Calculated properties

ScYS3 in Pnma, orthorhombic was studied in DFT-r2SCAN, where its strongest Raman line equals 185 cm-1, its strongest Raman line percent of area equals 14, its strongest Raman line efficiency equals 230 ×10⁻⁹ per cm per sr, its total Raman efficiency equals 1700 ×10⁻⁹ per cm per sr and its mean electronic permittivity equals 7.19. Within DFT-r2SCAN, SiO2 in I-43m is found to have a strongest Raman line of 193 cm-1, a strongest Raman line percent of area of 51, a strongest Raman line efficiency of 18 ×10⁻⁹ per cm per sr, a total Raman efficiency of 36 ×10⁻⁹ per cm per sr and a mean electronic permittivity of 1.88. Experiment gives SiO2 (amorphous) an electronic permittivity of 2.098 (extrapolated from visible refractive index, refractive index dispersion). K3WOS4H in Pmn2_1, orthorhombic was studied in r2SCAN+rVV10 and r2SCAN, where its strongest Raman line equals 474 cm-1, its strongest Raman line percent of area equals 16, its strongest Raman line efficiency equals 200 ×10⁻⁹ per cm per sr, its total Raman efficiency equals 1200 ×10⁻⁹ per cm per sr and its mean electronic permittivity equals 3.37. Within DFT-r2SCAN, AlGa3P4 in I-42m, tetragonal is found to have a strongest Raman line of 353 cm-1, a strongest Raman line percent of area of 45, a strongest Raman line efficiency of 320 ×10⁻⁹ per cm per sr, a total Raman efficiency of 720 ×10⁻⁹ per cm per sr and a mean electronic permittivity of 8.82.